Simulation summary

formula; space group; theory; remark; result
cesium actinium neptunium sulfide (Cs2Ac2NpS6); C2/m, no. 12; r2SCAN+rVV10; -; "NN Np–S separation 2.72 Å; NN Ac–S separation 2.97 Å; NN Cs–S separation 3.52 Å"
Ru3MnCu3CaO12; R-3, no. 148; r2SCAN+U; -; cell volume per atom 10 Å3/atom
palladium fluoride (PdF4); Fdd2, no. 43; r2SCAN shifted to the HSE06 gap; -; "photon energy at which the direct absorption coefficient reaches 1 μm⁻¹ 3.00 eV; calculated absorption onset relative to the band gap 0.02 eV; photon energy at which the direct absorption coefficient reaches 10 μm⁻¹ 3.19 eV; α_direct at λ = 589 nm 0.00 per μm; theoretical maximum power conversion efficiency of a 0.5 μm thick solar cell from direct absorption 4.6 %"
Ni-Ru-Rh compound Ni2Ru2Rh; C2/m, no. 12; r2SCAN; -; "average QTAIM charge of Ni 0.06 e; average QTAIM charge of Ru 0.05 e; average QTAIM charge of Rh -0.22 e"
Mo-Co compound Mo2Co; I4/mcm, no. 140; r2SCAN; -; "magnitude of the Co quadrupole coupling constant 10.3 MHz; highest zero-field quadrupole resonance frequency of the Co nuclei 2.21 MHz"
CsLaCd2Cl8; P-1; r2SCAN+rVV10; -; "NN Cd–Cl separation 2.53 Å; NN La–Cl separation 2.77 Å; NN Cs–Cl separation 3.38 Å"
magnesium mercury cadmium sulfide (MgHgCd2S4); I-42m, no. 121; GW (G₀W₀@r2SCAN); -; calculated band gap Eg 2.5 eV
Pr-Ni-Sn compound PrNi2Sn2; I4/mmm, no. 139; r2SCAN; -; "imaginary part of the interband dielectric function at 0.5 eV 42; imaginary part of the interband dielectric function at 0.75 eV 19; imaginary part of the interband dielectric function at 1 eV 13; imaginary part of the interband dielectric function at 1.25 eV 12; imaginary part of the interband dielectric function at 1.5 eV 9.4; imaginary part of the interband dielectric function at 2 eV 8.9"
rubidium scandium protactinium telluride (Rb2Sc2PaTe6); C2/m, no. 12; r2SCAN+rVV10; -; ΔHf -1.4 eV/atom
Y-Mg-Bi compound Y4Mg3Bi; R-3m, no. 166; r2SCAN; -; "imaginary part of the interband dielectric function at 0.5 eV 13; imaginary part of the interband dielectric function at 0.75 eV 30; imaginary part of the interband dielectric function at 1 eV 40; imaginary part of the interband dielectric function at 1.25 eV 32; imaginary part of the interband dielectric function at 1.5 eV 30; imaginary part of the interband dielectric function at 2 eV 16"
cesium lithium copper bromide (CsLiCuBr4); P-1, no. 2; r2SCAN+rVV10; -; ΔHf -1.2 eV/atom
Cu9O14Se4Cl6; C2/m, no. 12; HSE06; -; "maximum absolute local magnetic moment on Cu (atomic-sphere integration) 0.76 Bohr magnetons; maximum absolute local magnetic moment on O (atomic-sphere integration) 0.12 Bohr magnetons; maximum absolute local magnetic moment on Cl (atomic-sphere integration) 0.11 Bohr magnetons"
rubidium sodium iron chloride (RbNaFe2Cl8); C2/m, no. 12; r2SCAN+U+rVV10 shifted to the HSE06 gap; -; "index of refraction for a-polarized light (589 nm) 1.74; b-axis refractive index at 589 nm 1.75; RI (λ = 589 nm, ⊥ ab plane) 1.79"
Ag2ZnSiSe4; I-4; r2SCAN; -; centroid of the occupied Se 4p PDOS (E_VBM = 0) -2.83 eV
La-Pt-Al compound LaPt3Al2; P6/mmm, no. 191; r2SCAN; metallic, and in good metals electrons carry most of the heat; "bulk modulus divided by modulus of rigidity 1.95; longitudinal acoustic velocity 4.75 km/s; shear wave velocity 2.62 km/s; average elastic wave velocity vm 2.92 km/s; Debye temperature θD 331 K; minimum phonon thermal conductivity 0.80 W m⁻¹ K⁻¹"
Ta-Rh-Ir compound Ta4RhIr3; Pmmm, no. 47; r2SCAN; -; cell volume per atom 16 Å3/atom